Pb2LaSbO6 (R-3, No. 148) | r²SCAN | average Pb Bader charge: 1.35 e | average La Bader charge: 2.17 e | average Sb Bader charge: 3.03 e | average O Bader charge: -1.32 e
Sc4GaBiO (Cmcm, No. 63) | r²SCAN | average Sc Bader charge: 1.44 e | average Ga Bader charge: -2.27 e | average Bi Bader charge: -1.95 e | average O Bader charge: -1.53 e
CaZnGa6 (P4/mmm, No. 123) | r²SCAN | average Ca Bader charge: 1.41 e | average Zn Bader charge: -0.17 e | average Ga Bader charge: -0.21 e
Ba2LaGaTe5 (P-1) | r2SCAN+rVV10 | average Ba Bader charge: 1.43 e | average La Bader charge: 1.73 e | average Ga Bader charge: 0.65 e | average Te Bader charge: -1.05 e